Relaxed structures from a DFT study of As on Ag's site at the coherent twin boundary on (111) in Ag (Fm-3m)

They can include metastable forms, forms that only their symmetry keeps from distorting, and reference structures, such as a clean host or a free molecule. Many lattices were held, and may come from another functional. Learned potentials proposed many of the starting structures, and made any amorphous part.

A periodic cell with the fault and a point defect at one site (167 Ag and 1 As atoms), relaxed in r2SCAN:
168
Lattice="8.7106 -5.0291 0 0 10.0582 0 0 0 33.2291" pbc="T T T"
Ag 5.809 -3.354 2.355
Ag 1.452 -0.838 2.354
Ag 4.357 -0.839 2.35
Ag 7.258 -0.837 2.35
Ag 0 1.676 2.354
Ag 2.902 1.675 2.355
Ag 5.806 1.675 2.35
Ag 1.452 4.192 2.35
Ag 4.354 4.191 2.35
Ag 7.259 4.191 2.354
Ag 0 6.708 2.355
Ag 2.905 6.704 2.35
Ag 7.255 -4.189 4.719
Ag 2.913 -1.682 4.719
Ag 5.809 -1.677 4.723
Ag 1.456 0.84 4.719
Ag 4.354 0.836 4.723
Ag 7.258 0.84 4.723
Ag 5.798 3.347 4.719
Ag 0 3.363 4.719
Ag 2.901 3.352 4.723
Ag 1.453 5.869 4.723
Ag 4.357 5.866 4.723
Ag 0 8.377 4.719
Ag 4.354 -2.514 7.103
Ag 7.25 -2.503 7.103
As 0 0 7.103
Ag 2.918 0.002 7.103
Ag 5.807 0 7.103
Ag 1.46 2.526 7.103
Ag 4.357 2.515 7.103
Ag 7.253 2.502 7.103
Ag 0 5.028 7.103
Ag 2.904 5.029 7.103
Ag 5.793 5.031 7.103
Ag 1.458 7.531 7.103
Ag 7.255 -4.189 9.486
Ag 2.913 -1.682 9.486
Ag 5.809 -1.677 9.482
Ag 1.456 0.84 9.486
Ag 4.354 0.836 9.482
Ag 7.258 0.84 9.482
Ag 5.798 3.347 9.486
Ag 0 3.363 9.486
Ag 2.901 3.352 9.482
Ag 1.453 5.869 9.482
Ag 4.357 5.866 9.482
Ag 0 8.377 9.486
Ag 5.809 -3.354 11.85
Ag 2.902 1.675 11.85
Ag 0 6.708 11.85
Ag 1.452 -0.838 11.851
Ag 4.357 -0.839 11.855
Ag 7.258 -0.837 11.855
Ag 0 1.676 11.851
Ag 5.806 1.675 11.855
Ag 1.452 4.192 11.855
Ag 4.354 4.191 11.855
Ag 7.259 4.191 11.851
Ag 2.905 6.704 11.855
Ag 4.357 -2.516 14.221
Ag 7.26 -2.516 14.224
Ag 0 0 14.227
Ag 2.902 0 14.224
Ag 5.807 0 14.224
Ag 1.451 2.513 14.224
Ag 4.354 2.514 14.221
Ag 7.26 2.516 14.224
Ag 0 5.031 14.221
Ag 2.904 5.029 14.224
Ag 5.808 5.029 14.224
Ag 1.451 7.545 14.224
Ag 7.259 -4.191 16.598
Ag 2.904 -1.676 16.595
Ag 5.807 -1.676 16.595
Ag 1.452 0.838 16.598
Ag 4.356 0.838 16.595
Ag 7.259 0.838 16.595
Ag 0 3.353 16.595
Ag 2.904 3.353 16.595
Ag 5.807 3.353 16.595
Ag 1.452 5.867 16.595
Ag 4.355 5.867 16.595
Ag 0 8.382 16.598
Ag 5.807 -3.353 18.969
Ag 1.452 -0.838 18.969
Ag 4.355 -0.836 18.968
Ag 7.257 -0.839 18.968
Ag 0 1.677 18.969
Ag 2.904 1.677 18.969
Ag 5.809 1.676 18.968
Ag 1.453 4.19 18.968
Ag 4.355 4.193 18.968
Ag 7.259 4.191 18.969
Ag 0 6.705 18.969
Ag 2.902 6.705 18.968
Ag 4.355 -2.514 21.34
Ag 7.259 -2.516 21.341
Ag 0 0 21.342
Ag 2.902 0 21.341
Ag 5.807 0 21.34
Ag 1.451 2.513 21.341
Ag 4.356 2.515 21.34
Ag 7.26 2.515 21.341
Ag 0 5.028 21.34
Ag 2.904 5.029 21.34
Ag 5.808 5.029 21.341
Ag 1.451 7.544 21.341
Ag 7.258 -4.191 23.717
Ag 2.902 -1.675 23.717
Ag 5.808 -1.676 23.717
Ag 1.452 0.838 23.717
Ag 4.355 0.837 23.717
Ag 7.258 0.839 23.717
Ag 0 3.351 23.717
Ag 2.903 3.353 23.717
Ag 5.809 3.354 23.717
Ag 1.452 5.868 23.717
Ag 4.356 5.866 23.717
Ag 0 8.381 23.717
Ag 4.355 -2.514 26.094
Ag 7.259 -2.516 26.094
Ag 0 0 26.093
Ag 2.902 0 26.094
Ag 5.807 0 26.094
Ag 1.451 2.513 26.094
Ag 4.356 2.515 26.094
Ag 7.26 2.515 26.094
Ag 0 5.028 26.094
Ag 2.904 5.029 26.094
Ag 5.808 5.029 26.094
Ag 1.451 7.544 26.094
Ag 5.807 -3.353 28.465
Ag 1.452 -0.838 28.465
Ag 4.355 -0.836 28.466
Ag 7.257 -0.839 28.466
Ag 0 1.677 28.465
Ag 2.904 1.677 28.465
Ag 5.809 1.676 28.466
Ag 1.453 4.19 28.466
Ag 4.355 4.193 28.466
Ag 7.259 4.191 28.465
Ag 0 6.705 28.465
Ag 2.902 6.705 28.466
Ag 7.259 -4.191 30.836
Ag 2.904 -1.676 30.839
Ag 5.807 -1.676 30.839
Ag 1.452 0.838 30.836
Ag 4.356 0.838 30.839
Ag 7.259 0.838 30.839
Ag 0 3.353 30.839
Ag 2.904 3.353 30.839
Ag 5.807 3.353 30.839
Ag 1.452 5.867 30.839
Ag 4.355 5.867 30.839
Ag 0 8.382 30.836
Ag 4.357 -2.516 33.213
Ag 7.26 -2.516 33.21
Ag 0 0 33.208
Ag 2.902 0 33.21
Ag 5.807 0 33.21
Ag 1.451 2.513 33.21
Ag 4.354 2.514 33.213
Ag 7.26 2.516 33.21
Ag 0 5.031 33.213
Ag 2.904 5.029 33.21
Ag 5.808 5.029 33.21
Ag 1.451 7.545 33.21

A periodic cell with the fault and a point defect at one site (167 Ag and 1 As atoms), relaxed in r2SCAN:
168
Lattice="8.7106 -5.0291 0 0 10.0582 0 0 0 33.2291" pbc="T T T"
Ag 8.706 -3.35 2.342
Ag 4.368 -0.846 2.341
Ag 2.909 1.679 2.342
Ag 1.452 4.206 2.341
Ag 7.246 4.184 2.341
Ag 1.452 9.214 2.342
Ag 7.263 -0.839 2.353
Ag 5.804 1.673 2.353
Ag 8.709 1.681 2.353
Ag 4.351 4.19 2.353
Ag 2.905 6.71 2.353
Ag 5.81 6.702 2.353
Ag 5.807 -1.676 4.725
Ag 8.704 -1.665 4.727
As 1.452 0.838 4.728
Ag 4.369 0.839 4.727
Ag 7.259 0.838 4.725
Ag 8.704 3.341 4.727
Ag 2.911 3.364 4.727
Ag 5.807 3.353 4.725
Ag 1.452 5.867 4.725
Ag 4.355 5.867 4.725
Ag 7.246 5.868 4.727
Ag 2.91 8.37 4.727
Ag 4.352 -2.513 7.103
Ag 7.244 -2.506 7.116
Ag 2.909 -0.003 7.114
Ag 5.804 0.002 7.103
Ag 1.452 2.521 7.114
Ag 4.37 2.523 7.116
Ag 7.262 2.516 7.103
Ag 0 5.025 7.103
Ag 2.904 5.025 7.103
Ag 5.81 5.031 7.103
Ag 8.705 5.026 7.114
Ag 1.452 7.526 7.116
Ag 7.261 -4.19 9.476
Ag 2.902 -1.675 9.476
Ag 5.803 -1.674 9.487
Ag 1.452 0.838 9.477
Ag 4.354 0.839 9.476
Ag 7.259 0.838 9.479
Ag 0 3.351 9.476
Ag 2.903 3.351 9.476
Ag 5.811 3.355 9.487
Ag 1.452 5.862 9.487
Ag 4.355 5.867 9.479
Ag 0.001 8.383 9.476
Ag 5.809 -3.353 11.849
Ag 7.261 -0.84 11.849
Ag 5.805 1.676 11.849
Ag 4.354 4.189 11.849
Ag 0 6.708 11.849
Ag 2.903 6.708 11.849
Ag 1.452 -0.836 11.85
Ag 4.354 -0.838 11.85
Ag 0.002 1.675 11.85
Ag 2.902 1.675 11.85
Ag 1.452 4.19 11.85
Ag 7.26 4.192 11.85
Ag 4.356 -2.515 14.22
Ag 7.26 -2.515 14.223
Ag 0.001 0 14.225
Ag 2.903 0 14.225
Ag 5.808 0 14.22
Ag 1.452 2.514 14.225
Ag 4.354 2.514 14.223
Ag 7.258 2.514 14.22
Ag 0 5.03 14.22
Ag 2.904 5.03 14.22
Ag 5.806 5.029 14.22
Ag 1.452 7.545 14.223
Ag 7.258 -4.191 16.594
Ag 2.904 -1.677 16.594
Ag 5.807 -1.676 16.595
Ag 1.452 0.838 16.598
Ag 4.356 0.838 16.594
Ag 7.259 0.838 16.592
Ag 0 3.353 16.594
Ag 2.904 3.353 16.594
Ag 5.808 3.353 16.595
Ag 1.452 5.867 16.595
Ag 4.355 5.867 16.592
Ag 0 8.381 16.594
Ag 5.807 -3.353 18.967
Ag 1.452 -0.838 18.969
Ag 4.353 -0.837 18.968
Ag 7.259 -0.838 18.967
Ag 0 1.676 18.969
Ag 2.904 1.676 18.969
Ag 5.807 1.676 18.967
Ag 1.452 4.188 18.968
Ag 4.355 4.191 18.967
Ag 7.261 4.192 18.968
Ag -0.001 6.705 18.967
Ag 2.904 6.705 18.967
Ag 7.258 -2.514 21.341
Ag 0 0 21.341
Ag 2.904 0 21.341
Ag 5.806 0.001 21.342
Ag 8.71 -0.001 21.342
Ag 1.452 2.515 21.341
Ag 4.356 2.515 21.341
Ag 7.261 2.514 21.342
Ag 2.904 5.028 21.342
Ag 5.808 5.031 21.342
Ag 1.452 7.543 21.341
Ag 4.354 7.544 21.342
Ag 7.261 -4.191 23.719
Ag 2.902 -1.675 23.719
Ag 5.807 -1.676 23.72
Ag 1.452 0.838 23.717
Ag 4.353 0.838 23.719
Ag 7.259 0.838 23.719
Ag 0.001 3.351 23.719
Ag 2.903 3.351 23.719
Ag 5.808 3.353 23.72
Ag 1.452 5.867 23.72
Ag 4.355 5.867 23.719
Ag 0.001 8.383 23.719
Ag 7.258 -2.514 26.094
Ag 0 0 26.094
Ag 2.904 0 26.094
Ag 5.807 0.003 26.095
Ag 8.709 -0.002 26.095
Ag 1.452 2.515 26.094
Ag 4.356 2.515 26.094
Ag 7.261 2.514 26.095
Ag 2.906 5.027 26.095
Ag 5.807 5.032 26.095
Ag 1.452 7.543 26.094
Ag 4.353 7.543 26.095
Ag 5.806 -3.352 28.469
Ag 1.452 -0.839 28.463
Ag 4.355 -0.838 28.468
Ag 7.258 -0.838 28.469
Ag -0.001 1.677 28.463
Ag 2.904 1.677 28.463
Ag 5.808 1.677 28.469
Ag 1.452 4.191 28.468
Ag 4.357 4.191 28.469
Ag 7.259 4.191 28.468
Ag 0.001 6.704 28.469
Ag 2.903 6.704 28.469
Ag 7.26 -4.191 30.838
Ag 2.903 -1.675 30.838
Ag 5.808 -1.677 30.844
Ag 1.452 0.838 30.833
Ag 4.354 0.838 30.838
Ag 7.259 0.838 30.839
Ag 0.001 3.352 30.838
Ag 2.903 3.352 30.838
Ag 5.806 3.352 30.844
Ag 1.452 5.868 30.844
Ag 4.355 5.867 30.839
Ag 0.001 8.383 30.838
Ag 7.261 -2.516 33.212
Ag 0 0 33.208
Ag 2.903 0 33.208
Ag 5.81 0 33.207
Ag 8.709 0.002 33.207
Ag 1.452 2.514 33.208
Ag 4.353 2.513 33.212
Ag 7.258 2.512 33.207
Ag 2.905 5.031 33.207
Ag 5.804 5.029 33.207
Ag 1.452 7.546 33.212
Ag 4.357 7.541 33.207

A periodic cell with the fault and a point defect at one site (167 Ag and 1 As atoms), relaxed in r2SCAN:
168
Lattice="8.7106 -5.0291 0 0 10.0582 0 0 0 33.2291" pbc="T T T"
Ag 5.807 -3.353 2.355
Ag 8.697 -3.353 2.354
Ag 4.362 -0.85 2.354
Ag 7.259 -0.838 2.354
As 2.904 1.676 2.355
Ag 5.82 1.676 2.354
Ag 1.445 4.202 2.354
Ag 4.362 4.202 2.354
Ag 7.259 4.191 2.354
Ag 0 6.705 2.355
Ag 2.904 6.705 2.354
Ag 1.445 9.209 2.354
Ag 7.262 -4.187 4.728
Ag 5.802 -1.675 4.728
Ag 8.697 -1.669 4.74
Ag 1.447 0.835 4.739
Ag 4.36 0.835 4.739
Ag 7.256 0.842 4.728
Ag 2.904 3.359 4.739
Ag 5.821 3.36 4.74
Ag 1.45 5.863 4.728
Ag 4.357 5.863 4.728
Ag 0.005 8.383 4.728
Ag 2.904 8.366 4.74
Ag 7.255 -2.514 7.108
Ag 0.002 0.001 7.104
Ag 2.904 -0.001 7.106
Ag 5.805 0.001 7.104
Ag 8.709 0.003 7.108
Ag 1.451 2.515 7.106
Ag 4.356 2.515 7.106
Ag 7.262 2.515 7.108
Ag 2.904 5.027 7.104
Ag 5.809 5.032 7.108
Ag 1.45 7.541 7.108
Ag 4.357 7.541 7.108
Ag 7.261 -4.192 9.481
Ag 2.904 -1.677 9.478
Ag 5.806 -1.674 9.481
Ag 1.453 0.839 9.48
Ag 4.354 0.839 9.48
Ag 7.257 0.838 9.481
Ag 0 3.353 9.478
Ag 2.904 3.351 9.48
Ag 5.807 3.353 9.478
Ag 1.454 5.866 9.481
Ag 4.354 5.866 9.481
Ag 0.001 8.384 9.481
Ag 5.807 -3.353 11.848
Ag 0 6.705 11.848
Ag 1.452 -0.838 11.852
Ag 4.355 -0.838 11.852
Ag 7.26 -0.839 11.853
Ag 0.001 1.676 11.852
Ag 2.904 1.676 11.854
Ag 5.806 1.676 11.852
Ag 1.452 4.19 11.852
Ag 4.355 4.19 11.852
Ag 7.258 4.19 11.853
Ag 2.904 6.707 11.853
Ag 4.357 -2.515 14.224
Ag 7.258 -2.516 14.224
Ag 0.001 0.001 14.224
Ag 2.904 0 14.224
Ag 5.806 0.001 14.224
Ag 1.452 2.514 14.224
Ag 4.355 2.514 14.224
Ag 7.26 2.513 14.224
Ag 0.001 5.03 14.224
Ag 2.904 5.028 14.224
Ag 5.806 5.03 14.224
Ag 1.45 7.544 14.224
Ag 7.259 -4.19 16.595
Ag 2.904 -1.674 16.594
Ag 5.806 -1.677 16.595
Ag 1.452 0.838 16.596
Ag 4.356 0.838 16.596
Ag 7.259 0.839 16.595
Ag 0.002 3.352 16.594
Ag 2.904 3.353 16.596
Ag 5.805 3.352 16.594
Ag 1.451 5.867 16.595
Ag 4.356 5.867 16.595
Ag 0.001 8.382 16.595
Ag 5.807 -3.353 18.968
Ag 1.452 -0.838 18.968
Ag 4.355 -0.838 18.968
Ag 7.259 -0.838 18.968
Ag 0 1.676 18.968
Ag 2.904 1.676 18.968
Ag 5.807 1.676 18.968
Ag 1.452 4.191 18.968
Ag 4.355 4.191 18.968
Ag 7.259 4.191 18.968
Ag 0 6.705 18.968
Ag 2.904 6.706 18.968
Ag 4.356 -2.514 21.341
Ag 7.259 -2.515 21.341
Ag 0.002 0.001 21.341
Ag 2.904 0 21.339
Ag 5.805 0.001 21.341
Ag 1.452 2.515 21.339
Ag 4.356 2.515 21.339
Ag 7.259 2.514 21.341
Ag 0.001 5.029 21.341
Ag 2.904 5.027 21.341
Ag 5.806 5.029 21.341
Ag 1.451 7.544 21.341
Ag 7.259 -4.189 23.718
Ag 2.904 -1.676 23.716
Ag 5.806 -1.677 23.718
Ag 1.452 0.838 23.716
Ag 4.356 0.838 23.716
Ag 7.259 0.84 23.718
Ag 0 3.352 23.716
Ag 2.904 3.353 23.716
Ag 5.807 3.352 23.716
Ag 1.45 5.867 23.718
Ag 4.357 5.867 23.718
Ag 0.001 8.381 23.718
Ag 7.258 -2.514 26.094
Ag 0 0 26.093
Ag 2.904 -0.001 26.089
Ag 5.807 0 26.093
Ag 8.71 0 26.094
Ag 1.451 2.515 26.089
Ag 4.356 2.515 26.089
Ag 7.259 2.515 26.094
Ag 2.904 5.029 26.093
Ag 5.808 5.029 26.094
Ag 1.452 7.543 26.094
Ag 4.355 7.543 26.094
Ag 5.807 -3.353 28.464
Ag 1.452 -0.837 28.464
Ag 4.355 -0.837 28.464
Ag 7.26 -0.839 28.47
Ag 0.001 1.676 28.464
Ag 2.904 1.676 28.458
Ag 5.806 1.676 28.464
Ag 1.452 4.19 28.464
Ag 4.355 4.19 28.464
Ag 7.258 4.19 28.47
Ag 0 6.705 28.464
Ag 2.904 6.707 28.47
Ag 2.904 -1.674 30.839
Ag 5.808 -1.679 30.835
Ag 1.452 0.838 30.834
Ag 4.355 0.838 30.834
Ag 7.262 0.838 30.835
Ag 0.002 3.352 30.839
Ag 2.904 3.352 30.834
Ag 5.805 3.352 30.839
Ag 8.709 3.35 30.835
Ag 1.45 5.87 30.835
Ag 4.357 5.87 30.835
Ag 7.256 5.867 30.835
Ag 4.357 -2.51 33.209
Ag 7.262 -2.518 33.209
Ag 2.904 -0.006 33.197
Ag 5.82 -0.008 33.197
Ag 1.447 2.517 33.197
Ag 4.36 2.517 33.197
Ag 7.256 2.511 33.209
Ag 0.005 5.028 33.209
Ag 2.904 5.044 33.197
Ag 5.802 5.028 33.209
Ag 8.698 5.022 33.197
Ag 1.45 7.548 33.209

A periodic cell with the fault and a point defect at one site (167 Ag and 1 As atoms), relaxed in r2SCAN:
168
Lattice="8.7106 -5.0291 0 0 10.0582 0 0 0 33.2291" pbc="T T T"
Ag 5.799 -3.348 2.363
Ag 1.456 -0.841 2.364
Ag 4.354 -0.837 2.356
Ag 7.258 -0.84 2.356
Ag 0 1.682 2.364
Ag 2.911 1.681 2.363
Ag 5.809 1.677 2.356
Ag 1.452 4.189 2.356
Ag 4.357 4.192 2.356
Ag 7.254 4.188 2.364
Ag 0 6.696 2.363
Ag 2.902 6.706 2.356
Ag 7.259 -4.191 4.729
Ag 2.902 -1.675 4.727
Ag 5.806 -1.675 4.729
Ag 1.452 0.838 4.729
Ag 4.357 0.839 4.729
Ag 7.258 0.836 4.729
Ag 0 3.351 4.727
Ag 2.905 3.354 4.729
Ag 5.809 3.354 4.727
Ag 1.452 5.866 4.729
Ag 4.354 5.868 4.729
Ag 0 8.382 4.729
Ag 4.354 -2.514 7.101
Ag 7.259 -2.515 7.104
Ag 0 0 7.107
Ag 2.903 0.001 7.104
Ag 5.807 0 7.104
Ag 1.452 2.514 7.104
Ag 4.356 2.515 7.101
Ag 7.26 2.515 7.104
Ag 0 5.028 7.101
Ag 2.904 5.029 7.104
Ag 5.808 5.03 7.104
Ag 1.451 7.544 7.104
Ag 7.259 -4.191 9.481
Ag 2.903 -1.676 9.479
Ag 5.807 -1.676 9.479
Ag 1.452 0.838 9.481
Ag 4.356 0.839 9.479
Ag 7.259 0.838 9.479
Ag 0 3.352 9.479
Ag 2.904 3.353 9.479
Ag 5.808 3.353 9.479
Ag 1.452 5.867 9.479
Ag 4.355 5.868 9.479
Ag 0 8.382 9.481
Ag 5.807 -3.353 11.852
Ag 1.452 -0.838 11.852
Ag 4.355 -0.837 11.852
Ag 7.258 -0.839 11.852
Ag 0 1.676 11.852
Ag 2.903 1.676 11.852
Ag 5.808 1.676 11.852
Ag 1.453 4.19 11.852
Ag 4.355 4.192 11.852
Ag 7.259 4.191 11.852
Ag 0 6.706 11.852
Ag 2.902 6.705 11.852
Ag 4.355 -2.514 14.224
Ag 7.259 -2.515 14.224
Ag 0 0 14.224
Ag 2.902 0 14.224
Ag 5.807 0 14.224
Ag 1.451 2.514 14.224
Ag 4.355 2.515 14.224
Ag 7.259 2.515 14.224
Ag 0 5.029 14.224
Ag 2.904 5.029 14.224
Ag 5.808 5.029 14.224
Ag 1.451 7.545 14.224
Ag 7.259 -4.191 16.596
Ag 2.903 -1.676 16.596
Ag 5.808 -1.676 16.596
Ag 1.452 0.838 16.596
Ag 4.355 0.837 16.596
Ag 7.258 0.839 16.596
Ag 0 3.352 16.596
Ag 2.903 3.353 16.596
Ag 5.808 3.353 16.596
Ag 1.452 5.868 16.596
Ag 4.356 5.866 16.596
Ag 0 8.382 16.596
Ag 5.809 -3.354 18.968
Ag 1.452 -0.838 18.968
Ag 4.355 -0.838 18.968
Ag 7.258 -0.838 18.968
Ag 0 1.676 18.968
Ag 2.902 1.675 18.968
Ag 5.808 1.676 18.968
Ag 1.452 4.191 18.968
Ag 4.355 4.191 18.968
Ag 7.259 4.191 18.968
Ag 0 6.707 18.968
Ag 2.903 6.705 18.968
Ag 4.356 -2.515 21.339
Ag 7.259 -2.514 21.34
Ag 0 0 21.338
Ag 2.904 0 21.34
Ag 5.807 0 21.341
Ag 1.452 2.515 21.34
Ag 4.355 2.514 21.339
Ag 7.258 2.514 21.34
Ag 0 5.03 21.339
Ag 2.904 5.029 21.341
Ag 5.807 5.029 21.34
Ag 1.452 7.544 21.34
Ag 7.259 -4.191 23.715
Ag 2.904 -1.676 23.716
Ag 5.808 -1.676 23.717
Ag 1.452 0.838 23.715
Ag 4.355 0.838 23.717
Ag 7.259 0.839 23.717
Ag 0 3.353 23.716
Ag 2.903 3.353 23.717
Ag 5.807 3.353 23.716
Ag 1.452 5.868 23.717
Ag 4.355 5.867 23.717
Ag 0 8.382 23.715
Ag 4.356 -2.515 26.094
Ag 7.259 -2.515 26.092
Ag 0 0 26.089
Ag 2.903 0 26.092
Ag 5.807 0 26.092
Ag 1.451 2.514 26.092
Ag 4.355 2.514 26.094
Ag 7.259 2.515 26.092
Ag 0 5.03 26.094
Ag 2.904 5.029 26.092
Ag 5.808 5.029 26.092
Ag 1.452 7.544 26.092
Ag 5.809 -3.354 28.464
Ag 1.452 -0.838 28.462
Ag 4.357 -0.839 28.463
Ag 7.258 -0.837 28.463
Ag 0 1.676 28.462
Ag 2.902 1.676 28.464
Ag 5.806 1.675 28.463
Ag 1.452 4.192 28.463
Ag 4.354 4.191 28.463
Ag 7.259 4.191 28.462
Ag 0 6.707 28.464
Ag 2.905 6.704 28.463
Ag 7.254 -4.188 30.828
Ag 2.911 -1.681 30.829
Ag 5.809 -1.677 30.836
Ag 1.456 0.841 30.828
Ag 4.354 0.837 30.836
Ag 7.258 0.84 30.836
Ag 5.799 3.348 30.829
Ag 0 3.362 30.829
Ag 2.902 3.352 30.836
Ag 1.452 5.869 30.836
Ag 4.357 5.866 30.836
Ag 0 8.377 30.828
Ag 4.355 -2.515 33.211
Ag 7.254 -2.505 33.211
As 0 0 33.211
Ag 2.914 0 33.211
Ag 5.807 0 33.211
Ag 1.457 2.524 33.211
Ag 4.355 2.515 33.211
Ag 7.254 2.505 33.211
Ag 0 5.029 33.211
Ag 2.904 5.029 33.211
Ag 5.797 5.029 33.211
Ag 1.457 7.535 33.211
